Simulation summary

According to r2SCAN+rVV10, Bi3 Sb1 Se1 Te5 (space group Cm) has an electron band mass of 0.14 mₑ.
At the rSCAN level, Na1 O3 Ta1 (space group R-3) shows an electron band mass of 2.24 mₑ.
At the vdW-DF-cx level, Cl4 Cs3 Rb1 (space group Im-3m) shows an electron band mass of 0.43 mₑ.
According to r2SCAN+rVV10, a sheet of 2H-WSSe (space group P6_3mc) (3L) has an electron band mass of 0.33 mₑ.